Hf2Ti4In3 in C2/m, neutral O interstitial, 27-atom cell, from the pure elements by DFT (r2SCAN) (remark: doubtful) -> E_form -4.8 eV